Calculated properties

La on Ti's site in amorphous Ti38B25N37, mean over sites
functional: DFT-r2SCAN
remark: a learned potential made the glass
Bader charge of La: 1.61 e
Bader volume of La: 17.9 Å³
magnetic moment of La: 0 μB
distance from La to its nearest atom: 2.29 Å